* BaCu₂GeS₄ [P3₁21], Ge-on-Cu antisite defect (GeCu): r2SCAN with HSE06 band edges zero phonon line (hole capture at charge 0) 1.52 eV, relaxation energy (hole capture at charge 0) 0.46 eV, mean phonon energy (hole capture at charge 0) 19 meV, lower bound on the Huang Rhys factor (hole capture at charge 0) 23.8, classical barrier to nonradiative capture (hole capture at charge 0) 0.61 eV, emission peak if radiative (hole capture at charge 0) 1.06 eV
* C₃H₄KN₃OS₃ [P-1], (101) facet, NS₃-terminated, with C₃H₃N beneath: r2SCAN+rVV10 outer atoms move out from slab middle (N) -0.21 Å